Computed values

| crystal | functional | remark | permeation transition-state energy relative to the gas phase [eV] | Ea for membrane permeation (from the physisorbed state) [eV] |
|---|---|---|---|---|
| free-standing graphene sheet with a six-atom vacancy (one ring), N substituted at its 6 edge sites and one O2 molecule on top | rev-vdW-DF2 on r²SCAN+rVV10 geometries | r2SCAN+rVV10 missed its lab check on the few such cases measured; partly strain, at r2SCAN+rVV10's lattice constant | 0.138 | 0.276 |
| one N2 molecule on suspended single-layer h-BN with a tetravacancy (one N plus its three neighbors) whose 6 edge atoms are substituted with O | rev-vdW-DF2 on r²SCAN+rVV10 geometries | r2SCAN+rVV10 missed its lab check on the few such cases measured; partly strain, at r2SCAN+rVV10's lattice constant | 0.87 | 1.01 |